First-principles data

| Crystal | Space group | Case | Functional | Remark | Net moment [μB per atom] |
|---|---|---|---|---|---|
| TiVO3 | R3c | - | PBE | - | 0.59 |
| NbTi₃O₈ | C222, No. 21 | strained +3% in shear between [100] and [010] | PBE | - | 0.04 |
| Fe₇Co | Immm, No. 71 | (001)-plane biaxial strain: +1% | PBEsol | - | 2.22 |
| CsGaRe2O6 | P4/mmm | - | PBEsol | doubtful | 0.03 |